Computed values

Crystal & Symmetry & System & Method & Remark & Surface formation energy [J m-2] \\
\hline
hafnium zirconium oxide Hf3ZrO & R3 & (0001) surface & r²SCAN & - & 1.9 \\
Sb2TeS5 & Cmcm & (110) surface & r2SCAN+D4 & perhaps lowered by a distortion & 0.1 \\
(10-1)-oriented CdSe2O5 surface & C2/c & - & r2SCAN+rVV10 & - & 0.4 \\
Ga3Ru(NO2)4(NO3)16 & C2 & (10-1) surface & r2SCAN+rVV10 & may be polar & 0.2 \\
Lu-Ni-Ag compound Lu2NiAg & P4/mmm & (102) surface, non-spin-polarized & r²SCAN & - & 1.2 \\
scandium rhodium oxide ScRhO3 & Pnma & (201) surface & r²SCAN & - & 1.9 \\
(112)-oriented Cu2BeGeS4 surface & I-4 & - & r²SCAN & may be polar & 0.7 \\
lithium zinc gallium sulfide LiZn2GaS4 & I-42m & (110) surface & r2SCAN+rVV10 & - & 0.7 \\